DFT results

r²SCAN+rVV10 run on SrTlAs (Pnma) finished: total (electronic + ionic) dielectric constant = 22.4
r2SCAN run on Ca₂TiO₄ (P2₁/c, monoclinic) finished: total (electronic + ionic) dielectric constant = 57.9